EtOH adsorbed on bare α-Al2O3(0001), undissociated, 0.73 molecules/nm² by r²SCAN+rVV10 => shortest bond from adsorbate O to surface Al 1.90 Å, largest change in C-O bond length on adsorption 0.047 Å, largest change in O-H bond length on adsorption 0.011 Å
H2O2/NiAl(110) adsorption system with a bare substrate, undissociated, 1.08 molecules/nm² by rev-vdW-DF2 (remark: at best metastable, as a reacted form is lower in r2SCAN+rVV10) => shortest bond from adsorbate O to surface Al 2.00 Å
OH/Al(111), clean surface, undissociated, 0.91 molecules/nm² by RPBE => shortest bond from adsorbate O to surface Al 2.09 Å